{"formula": "RhNi₂Sn", "sg": "P4/mmm, tetragonal", "xc": "LDA", "DOS near EF (about ±0.2 eV) [states/eV per atom]": 1.233, "average vF [10⁵ m/s]": 1.995}
{"formula": "Ta3Au2", "sg": "I4/mmm", "xc": "GGA-PBEsol", "DOS near EF (about ±0.2 eV) [states/eV per atom]": 0.600}
{"formula": "PtCo₃Al₄", "sg": "Im3̄m, cubic", "xc": "LDA", "DOS near EF (about ±0.2 eV) [states/eV per atom]": 0.602, "DOS spin polarization near EF [%]": 23.83, "maximum atom-resolved spin moment [Bohr magnetons]": 0.320}
{"formula": "BaAgAl₂", "sg": "R3̄m, rhombohedral", "case": "on the lattice of BaAgZn2", "xc": "LDA+SOC", "DOS near EF (about ±0.2 eV) [states/eV per atom]": 0.830, "average vF [10⁵ m/s]": 3.518}